DFT results

ordered Sr0.5Ca0.5Sb2 (space group P-1, no. 2), -1% biaxial strain in the (001) plane by AM05 -> density of states within about 0.4 eV of the Fermi level 0.315 states/eV per atom